First-principles data

We ran PBEsol ΔSCF on r2SCAN+rVV10 geometries on an N atom (in a molecule with no bond to the surface; bonded to 2 C and Si; accepting an H bond from O) of intact adsorbed trimethyl(pyrrolidino)silane on (0001)-oriented α-Al₂O₃ with its surface hydroxylated to 15.3 bridging OH per nm² (adsorption density 0.73 nm⁻²) (remark: its lab check passed, but had no case like this) and found that its N 1s binding energy (referenced to the vacuum level of the adsorbate-free surface, calibrated to one measured line) is 402.93 eV.
When an N atom (bonded to 2 C and Sn; N-C 1.44 Å, N-Sn 2.04 Å) of intact adsorbed Sn(NMe2)4 on bare β-Si3N4(0001) (coverage 0.67 per nm²) is calculated with PBEsol ΔSCF on r2SCAN+rVV10 geometries (remark: its lab check passed, but had no case like this; the surface is metastable, as it has a lower form), the N 1s binding energy (referenced to the vacuum level of the adsorbate-free surface, calibrated to one measured line) is 404.15 eV and the N 1s core-level shift with respect to the substrate line is 1.34 eV.
We ran PBEsol ΔSCF on r2SCAN+rVV10 geometries on an N atom (bonded to 2 H and C, and to Ga of the surface) of intact adsorbed aniline on pristine In₀.₅Ga₀.₅As (110) facet (adsorption density 0.69 nm⁻²) (remark: its lab check passed, but had no case like this; the alloy is an ordered stand-in) and found that its N 1s binding energy (referenced to the vacuum level of the adsorbate-free surface, calibrated to one measured line) is 405.21 eV.
We ran PBEsol ΔSCF on r2SCAN+rVV10 geometries on an N atom (in C6H18AlN3; bonded to 2 C and Al, and to Si of the surface) of reacted Al(NMe2)3 (inserted into a surface Ge-Si bond) on H/Si₀.₅Ge₀.₅(100)-(2×1) with two H per dimer, one on each atom (adsorption density 0.82 nm⁻²) (remark: its lab check passed, but had no case like this; one random arrangement of the alloy; other products may be lower) and found that its N 1s binding energy (referenced to the vacuum level of the adsorbate-free surface, calibrated to one measured line) is 404.47 eV.
We ran r2SCAN ΔSCF on r2SCAN+rVV10 geometries on a surface N atom (bonded to 2 Al, and to C of the adsorbate; 0.1 Å above the adsorbate-free surface's top heavy atom; one of 2 alike) beside reacted hexafluorobutadiene (split into 3 × F (on Al) and C4F3 (on Al and N)) on pristine AlN (10-10) facet (adsorption density 1.08 nm⁻²) (remark: its lab check passed, but had no case like this; other products may be lower) and found that its N 1s binding energy (referenced to the vacuum level of the adsorbate-free surface, calibrated to one measured line) is 403.15 eV, its N 1s core-level shift with respect to the substrate line is 2.04 eV, its N 1s initial-state shift vs. the substrate line is 1.58 eV and its N 1s final-state shift vs. the substrate line is 0.46 eV.
When an N atom (bonded to 2 H and Si, and to Cu of the surface) of intact adsorbed SiMe3(NH2) on uncovered (111) face of copper (adsorption density 1.14 nm⁻²) is calculated with RPBE ΔSCF on r2SCAN+rVV10 geometries (remark: its lab check passed, but had no case like this), the BE(N 1s) relative to the Fermi edge with single-line experimental calibration is 398.91 eV.
When an N atom (bonded to 2 C and Ta; one of 3 alike) of intact adsorbed Ta(NMe2)5 on clean m-ZrO₂(-111) (adsorption density 0.75 nm⁻²) is calculated with r2SCAN ΔSCF on r2SCAN+rVV10 geometries (remark: its lab check passed, but had no case like this; partly dissociated, with a bond stretched by over 18%), the N 1s binding energy (referenced to the vacuum level of the adsorbate-free surface, calibrated to one measured line) is 403.13 eV.
When an N atom (bonded to 2 C and Al; one of 2 alike) of intact adsorbed Al(NMe2)3 on (OH + H)/Si(100)-(2×1) (one pair per dimer, all OH on one side of the row) (adsorption density 0.85 nm⁻²) is calculated with HSE06 ΔSCF on r2SCAN+rVV10 geometries (remark: its lab check passed, but had no case like this; the surface is metastable, as it has a lower form; at best metastable, as a reacted form is lower), the N 1s binding energy (referenced to the vacuum level of the adsorbate-free surface, calibrated to one measured line) is 401.69 eV.
We ran RPBE ΔSCF on r2SCAN+rVV10 geometries on an N atom (bonded to H, C and Si; one of 2 alike) of intact adsorbed SiH2(NHtBu)2 on uncovered (0001) face of ruthenium (adsorption density 0.63 nm⁻²) (remark: its lab check passed, but had no case like this; at best metastable, as a reacted form is lower) and found that its BE(N 1s) relative to the Fermi edge with single-line experimental calibration is 397.88 eV.
We ran PBEsol ΔSCF on r2SCAN+rVV10 geometries on a surface N atom (bonded to 2 H and Si, and to Hf of the adsorbate; level with the adsorbate-free surface's top heavy atom; one of 2 alike) beside intact adsorbed HfBr4 on a-Si₂N₂O whose surface holds 1.7 NH₂, 3.4 OH and 3.4 NH per nm² (adsorption density 0.85 nm⁻²) (remark: its lab check passed, but had no case like this; one small patch, and a learned potential made the glass; the surface is metastable, as it has a lower form) and found that its N 1s binding energy (referenced to the vacuum level of the adsorbate-free surface, calibrated to one measured line) is 404.30 eV and its N 1s core-level shift with respect to the substrate line is 2.01 eV.
We ran r2SCAN ΔSCF on r2SCAN+rVV10 geometries on an N atom (in C5H16NSi, which has no bond to the surface; bonded to H, 2 C and Si) of reacted SiMe3(NMe2) (turned into C5H16NSi (with H from the slab, with no bond to the surface)) on GaAs(100)-(2×2), ending in As dimers with one H each (coverage 0.78 per nm²) (remark: its lab check passed, but had no case like this; other products may be lower) and found that its N 1s binding energy (referenced to the vacuum level of the adsorbate-free surface, calibrated to one measured line) is 406.10 eV.
We ran RPBE ΔSCF on r2SCAN+rVV10 geometries on an N atom (in C12H30N4W; bonded to 2 C and W, and to Ta of the surface) of reacted W(NtBu)2(NMe2)2 (split into C10H24N3W (on N and Ta) and C2H6N (on Ta)) on distorted, bare (100) slab of cubic TaN (adsorption density 0.65 nm⁻²) (remark: its lab check passed, but had no case like this; the thin slab distorts; the surface is metastable, as it has a lower form; the slab is probably too thin, so it may be 0.4 eV off; other products may be lower) and found that its BE(N 1s) relative to the Fermi edge with single-line experimental calibration is 398.75 eV and its N 1s core-level shift with respect to the substrate line is 0.30 eV.